transition-state theory on HSE06-D3(BJ)//r2SCAN+rVV10 with a CCSD(T) cluster correction predicts that the reaction O-Sn(tBu)(NMe2)2* + NH3 → O-Sn(tBu)(NH2)(NMe2)* + HNMe2 (co-reactant's ligand exchange; following O-H* + Sn(tBu)(NMe2)3 → O-Sn(tBu)(NMe2)2* + HNMe2; the grafted Sn is bonded to one O of the surface) on α-cristobalite SiO2(101) with 4.9 single silanols per nm² (1.63 nm² cell) (remark: r2SCAN+rVV10 missed its lab check on barriers; a lower path may exist) has a log10(r/s⁻¹) per free site from the gas at 1 Torr and 100 °C of -4.2, a log10(r/s⁻¹) per free site from the gas at 1 Torr and 200 °C of -2.9, a log10(r/s⁻¹) per free site from the gas at 1 Torr and 300 °C of -2.1, a log10(r/s⁻¹) per free site from the gas at 1 Torr and 400 °C of -1.5, a base-10 logarithm of the forward reaction rate constant (s⁻¹) from the adsorbed complex at 100 °C of -1.8 and a base-10 logarithm of the forward reaction rate constant (s⁻¹) from the adsorbed complex at 200 °C of 1.0.
transition-state theory on rev-vdW-DF2//r2SCAN+rVV10 predicts that the etch step (*Ge)(*GeF)2GeF + HF(g) → (*GeF)2GeF2 + *GeH (HF breaking the Ge-Ge back bond) on slab of Ge(110) whose top-layer atoms are each capped with one F (cell area 1.36 nm²) (remark: r2SCAN+rVV10 missed its lab check on barriers) has a log10(r/s⁻¹) for barrier crossing per vacant site from the gas at 1 Torr and 25 °C of -8.7, a log10(r/s⁻¹) for barrier crossing per vacant site from the gas at 1 Torr and 250 °C of -3.5, a log10(r/s⁻¹) for barrier crossing per vacant site from the gas at 1 Torr and 600 °C of -0.7, a log10 k (k in s⁻¹, reaction from the adsorbed state, 25 °C) of -3.3, a log10 k (k in s⁻¹, reaction from the adsorbed state, 250 °C) of 3.6 and a log10 k (k in s⁻¹, reaction from the adsorbed state, 600 °C) of 7.3.